Computed values

At the ωB97X-D3(BJ) level, an intermediate of the gas-phase ligand exchange MoOCl3 + Al(N(CH3)2)3 → MoO(N(CH3)2)Cl2 + Al(N(CH3)2)2Cl (doublet, with both the old and the new bonds) shows an entropy minus the summed entropies of the isolated reactants, all at 1 bar and 298 K of -205.7 J/(mol K), a Hirshfeld charge of the first reactant fragment of -0.06 e and a sum of atomic spin populations over the first reactant of 0.96.

At the DD-PBE0 on HSE06 geometries level, substitutional Al on the In site neighboring substitutional Ga on the In site (Al_In–Ga_In) in bixbyite In2O3 in Ia-3, #206 (charge +1, spin 1/2, on the In site with 6 O at a mean 2.18 Å and the In site with 6 O at a mean 2.19 Å, about C1 symmetry, nucleus: In with 6 O at 2.12 to 2.22 Å, 2.22 Å from the atom with the most spin) (remark: the isotropic part lacks core polarization) shows a ¹¹⁵In isotropic hyperfine constant of -101 MHz and a b(¹¹⁵In) (A∥ = a + 2b) of -2.79 MHz.

At the r2SCAN level, a Ga atom (with a share of the trapped electrons; neighbours O at 1.92, 1.92 and 1.99 Å; nearest metal In at 2.72 Å; 2.61 Å from the defect) at interstitial H (charge -1; as a hydroxyl; nearest metals Ga at 2.3 Å, Ga at 2.4 Å, In at 2.5 Å, Ga at 2.6 Å and In at 2.9 Å) in amorphous indium gallium zinc oxide with an atomic ratio of In:Ga:Zn = 1:2:1 (remark: such values missed their lab check; a learned potential made the glass; metals trap two of the electrons, and in HSE06 such forms are almost never as stable as charge +1; includes a lasting rearrangement of the glass) shows a ⁷¹Ga quadrupolar coupling constant C_Q of 24.0 MHz and an electric-field-gradient (EFG) asymmetry η of 0.64.

According to r2SCAN+rVV10//rev-vdW-DF2, CH3OH adsorbed on CO-precovered Rh(211) with 9.4 CO per nm² (1.07 nm² cell) (remark: the same calculation in rev-vdW-DF2 missed its lab check on clean surfaces; the slab's lower magnetic state isn't used) has a ΔE_ads (negative for stable adsorption) of -0.97 eV and an adsorption energy difference from the bare surface (positive if weaker) of 0.01 eV.